Computed values

Calculations on an F atom (bonded to Ta; one of 3 alike) of intact adsorbed TaF5 on adsorbate-free Rh(111) (adsorbed at an areal density of 1.01/nm²) with RPBE ΔSCF on r²SCAN+rVV10 geometries (remark: not checked against measurements) yield a ΔE_B(F 1s) + Φ(adsorbate-free surface), relative to the average over 5 F bonded to Ta in gaseous TaF5 of -3.57 eV. Calculations on Sr on Hf's site next to interstitial F in monoclinic HfO2 [P21/c] (charge -3, atom: F with 3 Hf at 2.21 to 2.82 Å, 7 O at 2.36 to 2.75 Å and 1 Sr at 2.48 Å, part of the defect) with r²SCAN ΔSCF (remark: such values missed their lab check, which had only other elements) yield a F 1s BE shift referenced to the fluorine-on-oxygen defect with charge +1 of -2.43 eV, a F 1s BE shift due to initial-state effects, relative to the F-on-O defect at q = +1 of -2.33 eV and a core-hole screening contribution to the F 1s binding-energy shift with respect to substitutional F_O with charge +1 of -0.10 eV. With PBEsol ΔSCF on r²SCAN+rVV10 geometries, we obtain for an F atom (in F5W; bonded to W; F-W 1.90 Å; one of 4 alike) of the adsorbed product of the step WF6 → WF5* + F* on bare InP(110) (coverage 0.68 per nm²) (remark: not checked against measurements; the product may have lower forms; less sure, as electrons probably drifted into a level that the hole pulls down) a F 1s core-level shift (CLS) from the line of F bound to W in gas-phase WF6 of -3.19 eV. Calculations on an F atom (in HF; bonded to H; accepting 2 H bonds from N, donating an H bond to N) of reacted ClF3 (split into ClF2 (with no bond to the surface) and F (on H)) on NH2-terminated AlN(0001) with NH3 replacing NH2 on one in four of the top Al atoms (adsorbed at an areal density of 1.00/nm²) with PBEsol ΔSCF on r²SCAN+rVV10 geometries (remark: not checked against measurements; the slab has an unscreened polarization field; other products may be lower) yield a core-level F 1s binding-energy shift relative to F bonded to Cl in gaseous ClF3, a mean over 3 such atoms of -5.59 eV. With PBEsol ΔSCF on r²SCAN+rVV10 geometries, we obtain for an F atom (bonded to 2 Zn of the surface) of reacted HF (split into F (on Zn) and H (on O)) on clean wurtzite ZnO(10-10) (adsorbed at an areal density of 0.75/nm²) (remark: not checked against measurements; other products may be lower) a F 1s core-level shift (CLS) from the line of F bound to H in gas-phase HF of -5.41 eV. Calculations on an F atom (in F4Mo; bonded to Mo; F-Mo 1.82 Å) of reacted MoF6 (split into F4Mo (on Ga and O) and 2 × F (on Ga)) on bare (010) β-Ga2O3 (adsorbed at an areal density of 0.73/nm²) with PBEsol ΔSCF on r²SCAN+rVV10 geometries (remark: not checked against measurements; the surface is metastable, as it has a lower form; other products may be lower; less sure, as electrons probably drifted into a level that the hole pulls down) yield a F 1s core-level shift (CLS) from the line of F bound to Mo in gas-phase MoF6 of -1.64 eV. With PBEsol ΔSCF on r²SCAN+rVV10 geometries, we obtain for an F atom (in F5Ta; bonded to Ta; F-Ta 1.87 Å; one of 3 alike) of reacted TaF5 (turned into ClF5Ta (with Cl from the slab, on Si)) on Si(100)-(2×1), with one Cl on each dimer atom (coverage 0.85 per nm²) (remark: not checked against measurements; other products may be lower) a core-level F 1s binding-energy shift relative to F bonded to Ta in gaseous TaF5, a mean over 5 such atoms of -2.44 eV. Calculations on an F atom (bonded to S, and to Ru of the surface; one of 2 alike) of intact adsorbed SF4 on Ru(0001), with a quarter layer of O in hcp hollows (2×2) (coverage 0.99 per nm²) with r²SCAN ΔSCF on r²SCAN+rVV10 geometries (remark: not checked against measurements; at best metastable, as a reacted form is lower; a bond of the surface opens) yield a ΔE_B(F 1s) + Φ(adsorbate-free surface), relative to gaseous SF4 F bonded to S at 1.66 Å of -3.71 eV, an initial-state part of the F 1s shift (relative to F bonded to S in gaseous SF4, F-S 1.66 Å, after adding the adsorbate-free surface's work function) of 0.02 eV and a final-state (screening) part of the F 1s shift (relative to F bonded to S in gaseous SF4, F-S 1.66 Å, after adding the adsorbate-free surface's work function) of -3.73 eV.